## Pb2ZrHfO6 (P4/mmm)
SevenNet-0 (machine-learned potential) results
shear modulus (Hill average): 74.11 GPa
Young's modulus (Hill average): 192.9 GPa
elastic constant C11: 255.6 GPa
elastic constant C12: 137.2 GPa
elastic constant C13: 92.85 GPa
elastic constant C33: 300.0 GPa